Calculated properties

* In2GaAs3 in P3m1, +3% isotropic strain within the (0001) plane: DFT-PBEsol lowest zone-centre optic mode frequency (negative when imaginary) 39.01 cm^-1
* ordered Ta1.5Nb1.5Sb in Pmm2: PET-OMat-S (machine-learned potential) lowest zone-centre optic mode frequency (negative when imaginary) 85.00 cm^-1